{"compound": "TaW7", "space_group": "C2/m", "system": "+1.6% uniaxial strain along [100], other dimensions held", "method": "DFT-r2SCAN", "DOS within ~0.2 eV of EF [states/eV per atom]": 0.352, "elastic strain energy [meV per atom]": 6.085, "uniaxial stress σ (positive in tension) [GPa]": 7.391}
{"compound": "PtCo2Cu2Al5", "space_group": "#12", "method": "DFT-r2SCAN", "DOS within ~0.2 eV of EF [states/eV per atom]": 0.354}
{"compound": "AuSi4", "space_group": "Ccce", "method": "MS-PBEl", "remark": "doubtful: the k-mesh, or the interpolation on it, may be too coarse", "DOS within ~0.2 eV of EF [states/eV per atom]": 0.376}
{"compound": "Li7Ni2", "space_group": "#162", "system": "at the lattice parameters of Li7Au2", "method": "DFT-r2SCAN", "DOS within ~0.2 eV of EF [states/eV per atom]": 0.620}
{"compound": "Ni2AgCuAl6", "space_group": "P3m1", "system": "+4.5% shear strain between [0001] and [11-20]", "method": "DFT-PBEsol", "DOS within ~0.2 eV of EF [states/eV per atom]": 0.213, "elastic strain energy [meV per atom]": 6.913, "τ_shear [GPa]": 3.411}
{"compound": "TaW2Sn", "space_group": "#40", "method": "DFT-HSE06", "DOS within ~0.2 eV of EF [states/eV per atom]": 0.343}
{"compound": "ZrV2C", "space_group": "Cmcm", "system": "+2.4% biaxial strain in the (010) plane, other dimensions held", "method": "DFT-r2SCAN", "DOS within ~0.2 eV of EF [states/eV per atom]": 0.724, "elastic strain energy [meV per atom]": 22.14, "average in-plane stress (tensile positive) [GPa]": 10.97}
{"compound": "niobium digermanide", "space_group": "#139", "method": "HISS", "DOS within ~0.2 eV of EF [states/eV per atom]": 0.234, "average electron speed at the Fermi level [10⁵ m/s]": 9.069}
{"compound": "AgZnIn2", "space_group": "R-3m", "method": "DFT-r2SCAN", "DOS within ~0.2 eV of EF [states/eV per atom]": 0.311}
{"compound": "Y4Ag2ZnGa", "space_group": "#166", "system": "sheared by +1.12% between the [1-100] and [11-20] axes", "method": "DFT-HSE06", "DOS within ~0.2 eV of EF [states/eV per atom]": 0.512, "elastic strain energy [meV per atom]": 0.306, "τ_shear [GPa]": 0.381}
{"compound": "MgLaNi2Bi2", "space_group": "P-3m1", "method": "mBEEF", "DOS within ~0.2 eV of EF [states/eV per atom]": 0.539}
{"compound": "L12 titanium trialuminide", "space_group": "#221", "system": "under biaxial strain of +1.5% in the (001) plane", "method": "DFT-HSE06", "DOS within ~0.2 eV of EF [states/eV per atom]": 0.461, "average electron speed at the Fermi level [10⁵ m/s]": 6.448}
{"compound": "L11 PtCu", "system": "ε_[11-20] = -1.5%, uniaxial", "method": "r2SCAN+rVV10", "DOS within ~0.2 eV of EF [states/eV per atom]": 0.387, "average electron speed at the Fermi level [10⁵ m/s]": 8.142}
{"compound": "MoIrNi", "space_group": "#11", "method": "WC", "DOS within ~0.2 eV of EF [states/eV per atom]": 0.763}
{"compound": "cubic perovskite SrTaO3", "space_group": "#221", "system": "under biaxial strain of +4.5% in the (110) plane, other dimensions fixed", "method": "DFT-HSE06", "DOS within ~0.2 eV of EF [states/eV per atom]": 0.212, "elastic strain energy [meV per atom]": 67.67, "average in-plane stress (tensile positive) [GPa]": 16.61}
{"compound": "WRh3", "space_group": "#194", "method": "DFT (LDA)", "DOS within ~0.2 eV of EF [states/eV per atom]": 0.753}
{"compound": "MoGe", "space_group": "#62", "method": "DFT-PBEsol", "DOS within ~0.2 eV of EF [states/eV per atom]": 0.278}
{"compound": "RuCo5Cu2", "space_group": "#71", "method": "OFR2", "DOS within ~0.2 eV of EF [states/eV per atom]": 1.074, "degree of spin polarisation around EF [%]": -43.43, "maximum spin magnetic moment on a single atom [Bohr magnetons]": 1.731}
{"compound": "YCuSi", "space_group": "#194", "method": "DFT-r2SCAN", "DOS within ~0.2 eV of EF [states/eV per atom]": 0.430, "Voigt–Reuss–Hill shear modulus [GPa]": 59.88, "VRH-averaged elastic modulus E [GPa]": 150.0, "elastic modulus C11 [GPa]": 216.6, "elastic modulus C12 [GPa]": 52.89, "elastic modulus C13 [GPa]": 74.14}
{"compound": "FeTi2Si2", "space_group": "#71", "system": "sheared by +1.5% between the [001] and [010] axes", "method": "DFT-r2SCAN", "DOS within ~0.2 eV of EF [states/eV per atom]": 0.685, "elastic strain energy [meV per atom]": 1.306, "τ_shear [GPa]": 2.030}
{"compound": "SrVB4", "space_group": "#191", "method": "TPSS", "DOS within ~0.2 eV of EF [states/eV per atom]": 0.367}
{"compound": "ordered Ta0.75Nb0.25C", "space_group": "#42", "system": "at the lattice parameters of NbW3C4", "method": "r2SCAN+rVV10", "DOS within ~0.2 eV of EF [states/eV per atom]": 0.706}
{"compound": "LaAgZn2", "space_group": "#225", "method": "vdW-DF-cx", "DOS within ~0.2 eV of EF [states/eV per atom]": 0.385, "average electron speed at the Fermi level [10⁵ m/s]": 4.922, "elastic modulus C11 [GPa]": 92.86, "elastic modulus C12 [GPa]": 51.11, "elastic modulus C44 [GPa]": -35.40}
{"compound": "Nb4Cu3Rh", "space_group": "#47", "method": "DFT (LDA)", "DOS within ~0.2 eV of EF [states/eV per atom]": 0.779}